We ran r2SCAN+rVV10//rev-vdW-DF2 on SiHCl₃* on Si-terminated tetragonal WSi₂(112) with Br* preadsorbed at 6.4 nm⁻² (1.24 nm² cell) (remark: the same calculation in rev-vdW-DF2 missed its lab check on clean surfaces; the surface itself rearranges; the layer has a lower arrangement that the search missed) and found that its adsorption energy ΔE_ads (exothermic negative) is -0.40 eV and its change in adsorption energy relative to the clean surface (positive = weaker binding) is 0.02 eV.
When V_O near the a-ZrO₂/a-SiO₂ interface (3.0 Å into the amorphous ZrO2 from interface 2, at a site bonded to 4 Zr) is calculated with TASK (remark: one site in one model; shallow levels aren't counted; a lower structure may be missing), the stable charge state q at EF = EV (amorphous ZrO₂) is 2 e and the stable charge state at the CBM of amorphous ZrO₂ is 0.00 e.
We ran harmonic transition-state theory on r2SCAN+rVV10//rev-vdW-DF2 on CH₂NH* → CH₂N* + H*, Al/Cu-terminated θ-CuAl₂(101) (remark: the same calculation in rev-vdW-DF2 missed its lab check on barriers) and found that its 200 °C forward rate constant, log10(k/s⁻¹) is 2.1, its 300 °C forward rate constant, log10(k/s⁻¹) is 4.1, its 400 °C forward rate constant, log10(k/s⁻¹) is 5.5, its common logarithm of the rate constant of the back reaction in s⁻¹ per site, at 300 °C and unit coverages is 2.7 and its log₁₀ of the surface reaction probability per collision from the gas phase at 300 °C is 0.0.
When a Pca2_1 HfO₂ (011) slab in vacuum (8 cation layers) (polar axis c, with 1 H2O taken up on each face per 37 Å² cell) is calculated with r2SCAN on r2SCAN+rVV10 geometries (remark: the same calculation in r2SCAN+rVV10 missed its lab check; includes the effect of the field from its faces' net charge; the bare film is only metastable; it may have no barrier to the lower form; only metastable), the total-energy change on adsorption per H₂O added to the pristine slab (negative if stabilizing) is -1.999 eV.
When a Ga atom (bonded to 4 O; 3.56 Å from the defect) at an O vacancy holding two H (charge 0; as two H on metals; the missing O was bonded to 2 In and 2 Ga; nearest metals Ga at 1.8 Å, In at 2.3 Å, Ga at 2.5 Å, In at 2.6 Å and Ga at 3.5 Å) in indium gallium oxide (amorphous, 3 In per 1 Ga) is calculated with HSE06 on r2SCAN geometries (remark: such values missed their lab check; a learned potential made the glass), the quadrupole interaction constant C_Q of the ⁷¹Ga nucleus is 23.9 MHz.
We ran r2SCAN+rVV10 on an isolated slab with 8 metal-atom layers built from bulk P21/c Hf₀.₅Zr₀.₅O₂ in the (011) orientation (Hf and Zr in alternate planes, with 3 HF taken up on each face per 38 Å² cell) (remark: not checked against measurements; sensitive to the arrangement of H; the k-mesh can miss a band edge) and found that its IE (higher-E_vac face) is 7.93 eV, its ionisation energy I measured to the lower of the slab's two vacuum levels is 7.87 eV, its E_vac − E_CBM at the surface with the higher vacuum level is 3.45 eV, its EA (lower-vacuum-level face) is 3.39 eV and its computed band-gap energy (counting any surface states) is 4.48 eV.
We ran optB86b-vdW on a 6-layer stack of MoS2 in AbA BcB AbA BcB CaC BcB stacking (sites lettered from the bottom, anions in capitals) (remark: not checked against measurements; this method probably binds layers somewhat too strongly) and found that its areal binding energy per interlayer interface is 25.23 meV/Å².
We ran r²SCAN on Y at the coincidence interface of Cu(111) with β-Si3N4(0001) (substituting for Cu 0.3 Å from the interface plane, one solute atom per 0.50 nm², matched at 9:1 surface cells, rotated by 0°, Si3N4 strained by -0.3% and -0.3%) (remark: not checked against measurements; an idealized interface, with no sites tried inside the Si3N4; the solute relaxes over 1 Å off that site) and found that its segregation energy relative to a substitutional site in bulk Cu (negative = favorable segregation) is -1.86 eV.
When the (F(O) + Y(Ge)) complex in α-quartz GeO₂ (charge -1, spin 1/2, about C1 symmetry, nucleus: O with 2 Ge at 1.74 to 1.77 Å, 3.41 Å from the atom with the most spin) is calculated with r2SCAN on HSE06 geometries (remark: this charge is never the stable one), the ¹⁷O nuclear quadrupole coupling e²Qq/h is -7.05 MHz and the spin density integrated over the atom's Voronoi cell is 0.016 electrons.
We ran transition-state theory on RPBE//r2SCAN+rVV10 on the reaction H2Se(g) → SeH* + H* (dissociative adsorption; SeH goes to the In atom and H to the P atom) at two bonded surface atoms (bare In and bare P) on clean (110)-oriented InP surface (1.47 nm² cell) (remark: r2SCAN+rVV10 missed its lab check on barriers) and found that its lg(r/s⁻¹) per free surface site, gas → TS, 1 Torr, 400 °C is 0.5, its lg(r/s⁻¹) per free surface site, gas → TS, 1 Torr, 550 °C is 0.9, its lg(r/s⁻¹) per free surface site, gas → TS, 1 Torr, 700 °C is 1.2, its log10[k(400 °C)/s⁻¹], starting from the adsorbed state is 9.0, its log10[k(550 °C)/s⁻¹], starting from the adsorbed state is 9.8 and its log10[k(700 °C)/s⁻¹], starting from the adsorbed state is 10.3.
When an O atom (bonded to 2 In, 1 Ga and 1 Zn at 1.94 to 2.21 Å) in amorphous In-Ga-Zn oxide (In:Ga:Zn = 3:1:1) (defect-free, quenched sample 5) is calculated with r2SCAN with semicore states (remark: such values missed their lab check; a learned potential made the glass; the sign means little, as η is near 1), the C_Q(¹⁷O) is 1.70 MHz.
We ran r2SCAN molecular dynamics on one impact of a neutral 25 eV Ar atom on (100) surface of silicon, initially bare with p(2×2) buckled dimers, after addition of 13.5 fluorine atoms per square nanometer (incident along the normal, aimed at a point 0.1 Å from the highest atom, which is F, on a line that passes 0.10 Å from F 1.0 Å above the top and 1.01 Å from Si 0.2 Å below the top, slab at 0 K, depths below the host's highest atom, negative above it) (remark: one trajectory, not a mean) and found that its slab KE at t = 1.2 fs is 0.00 eV, its slab KE at t = 7.1 fs is 0.00 eV, its slab KE at t = 13.1 fs is 0.09 eV, its slab KE at t = 19.9 fs is 4.61 eV, its slab KE at t = 36.5 fs is 17.65 eV and its slab KE at t = 61.2 fs is 17.03 eV.
We ran r2SCAN ΔSCF on r2SCAN+rVV10 geometries on a surface Ti atom (bonded to 5 N, and to C of the adsorbate; 0.1 Å below the adsorbate-free surface's top heavy atom; one of 2 alike) beside intact adsorbed CF on clean TiN(100) (coverage 0.86 per nm²) (remark: its lab check passed, but had no case like this; at best metastable, as a reacted form is lower) and found that its ΔBE(Ti 2p3/2) vs. the substrate peak is 0.12 eV, its initial-state contribution to the Ti 2p3/2 core-level shift relative to the substrate peak is 0.09 eV and its Ti 2p3/2 XPS shift due to final-state effects, measured from the substrate's own peak is 0.03 eV.
We ran r2SCAN+rVV10//rev-vdW-DF2 on the reaction Al(CH3CH(CH2)CH3)F* → AlF* + CH3CH(CH2)CH3* on Al-terminated NiAl(100) (remark: the same calculation in rev-vdW-DF2 missed its lab check; the saddle has no imaginary mode on a rigid slab; the barrier may be too low, as DFT didn't follow the whole path) and found that its Ea from the adsorbed reactant is 0.44 eV.
We ran HSE on a Tc(Mg) center in rock-salt MgO (charge +3, spin 1, about D4h symmetry, nucleus: Mg with 6 O at 2.03 to 2.18 Å, 3.06 Å from the atom with the most spin, mean of 8 alike) (remark: the isotropic part lacks core polarization) and found that its ²⁵Mg isotropic hyperfine coupling constant is -1.03 MHz and its ²⁵Mg axial hyperfine parameter b (A∥ = a + 2b) is -0.21 MHz.
We ran HSE on an O vacancy holding one H in amorphous In-Al-Zn oxide (In:Al:Zn = 3:1:2) (12 sampled sites that can trap electrons, Fermi level at the conduction band minimum) (remark: a learned potential made the glass; not checked against measurements) and found that its site fraction with stable q = +1 is 100 %.
We ran r2SCAN + harmonic transition-state theory on a Ga dangling bond (backed by two Sb and one O) near the interface of Al2O3 on Ga-terminated GaSb(001) (0.2 Å into the GaSb from interface 1, the upper cation-terminated (001) face of GaSb against Al2O3, total charge +1, reaction: Ga-H + H on an anion → bare Ga + H2) (remark: one path at one site in one model; only H's modes are counted, with one too many at the saddle; no tunnelling; not checked against measurements) and found that its reverse H/D kinetic isotope effect at 125 °C is 1.4 and its reverse H/D kinetic isotope effect at 400 °C is 1.4.
When a Ru(Mg) center in magnesium zinc selenide MgZn₇Se₈ (space group No. 216) (an ordered alloy) is calculated with HSE, the nearest-neighbor Ru-Se distance (charge state +2) is 2.35 Å, the Ru displacement from the ideal lattice site, charge state +2 is 0.03 Å, the nearest-neighbor Ru-Se distance (charge state +1) is 2.38 Å, the Ru displacement from the ideal lattice site, charge state +1 is 0.08 Å, the nearest-neighbor Ru-Se distance (charge state -1) is 2.51 Å and the Ru displacement from the ideal lattice site, charge state -1 is 0.01 Å.
We ran PBEsol on r2SCAN geometries on Sc diffusion by exchange with a vacancy in intermetallic RuTi (space group No. 221) (on Ti's site, paired with a vacancy of Ti, rich limits set by the pure elements or spontaneous vacancies, ignoring other compounds) (remark: the same calculation in r2SCAN missed its lab check; an upper bound; diffusion in real samples may be far faster) and found that its activation energy of diffusion with equilibrium vacancies, Ru-rich is 4.85 eV and its activation energy of diffusion with equilibrium vacancies, Ti-rich is 6.36 eV.
When an O atom (bonded to 1 In, 1 Ga and 1 Zn; 2.52 Å from the defect) at an O vacancy (charge +2; the missing O was bonded to 2 In and 1 Ga; nearest metals In at 2.3 Å, Ga at 2.7 Å, In at 2.8 Å, Ga at 3.1 Å and Ga at 3.3 Å) in amorphous indium gallium zinc oxide with an atomic ratio of In:Ga:Zn = 1:4:1 is calculated with r²SCAN (remark: such values missed their lab check; a learned potential made the glass; the sign means little, as η is near 1), the C_Q(¹⁷O) is 4.40 MHz and the EFG asymmetry parameter η is 0.95.
We ran BEEF-vdW on rev-vdW-DF2 geometries on an ordered monolayer of the carboxylic acid C5H10O2 (R-COOH → RCOO* + ½ H2, R = butyl) on clean TiC(100) surface (5.36 molecules per nm², 1 per cell) (remark: not checked against measurements) and found that its SAM formation energy per molecule vs the unfunctionalized surface and gas-phase precursor (negative if exothermic) is -0.89 eV and its work function of the unfunctionalized surface is 4.64 eV.
We ran HSE on the (F(O) + Zr(Y)) complex in bixbyite Y₂O₃ (in its lowest form at each charge) (remark: the supercell may bias an open shell's anisotropy; not checked against measurements) and found that its lowest eigenvalue of the elastic dipole tensor in charge state -1, with the Fermi level at the VBM (positive for lattice expansion) is 0.4 eV, its middle principal elastic dipole moment at charge -1, Fermi level at VBM (sign convention: positive expands the crystal) is 3.0 eV and its maximum principal elastic dipole, charge -1, EF − E_VBM = 0 (positive for expansion) is 7.3 eV.
When N_O near the a-HfO₂/a-InGaZn₄O₇ interface (0.7 Å into the amorphous HfO2 from interface 2, at a site bonded to 3 Hf) is calculated with TASK (remark: one site in one model; includes a wider rearrangement of the stack; not converged with the cell's size; the same calculation in HSE06 missed its lab check), the effective correlation energy U (negative for negative-U behavior), charge state +1 is 0.62 eV.
We ran HSE on a Ge vacancy near the SiO₂/Si₀.₅Ge₀.₅(001) interface (Si₀.₅Ge₀.₅ strained to Si) (9.0 Å into the Si0.5Ge0.5 from interface 2, at a site bonded to 2 Ge + 2 Si) (remark: one site in one model; the defect moves or rebonds away from this site) and found that its total spin magnetic moment (q = -3) is 1 μ_B, its min. Si-Ge distance across vacancy (charge state -3) is 2.46 Å and its largest atomic Hirshfeld spin population, on Si, charge state -3 is 0.22 μ_B.